Task: estimate the transition-state theory on HSE06-D3(BJ)//r2SCAN+rVV10 with a CCSD(T) cluster correction result for the etch step (*NH)Si(CH3)3 + H2O(g) → *NH2 + Si(CH3)3(OH)(g) (H2O breaking the last Si-N back bond) on single-silanol-terminated (101) surface of α-cristobalite SiO2 with a hydroxyl density of 4.9 nm⁻² (periodic slab with a lateral area of 1.63 nm²) (remark: r2SCAN+rVV10 missed its lab check on barriers; a lower path may exist).
Answer: log10 of the reaction rate per free site in s⁻¹ from the gas phase at 1 Torr and 25 °C -11.4, log10 of the reaction rate per free site in s⁻¹ from the gas phase at 1 Torr and 250 °C -6.2, log10 of the reaction rate per free site in s⁻¹ from the gas phase at 1 Torr and 600 °C -3.4, common logarithm of the rate coefficient in s⁻¹ for crossing the barrier from the adsorbed state at 25 °C -10.8, common logarithm of the rate coefficient in s⁻¹ for crossing the barrier from the adsorbed state at 250 °C -1.4 and common logarithm of the rate coefficient in s⁻¹ for crossing the barrier from the adsorbed state at 600 °C 3.5